Calculated properties

Calculations on V9Mn8Fe2 intermetallic (R3) with r²SCAN yield a maximum atomic magnetic moment μ_max of 2.80 μ_B, a net magnetization of 0.26 T and an absolute DOS spin polarization at EF of 10 %.